Simulation summary

ordered Mg2Cd0.5Zn0.5As2 (space group No. 6) by MACE-MPA-0 (machine-learned potential) => cell volume per atom 22 A^3/atom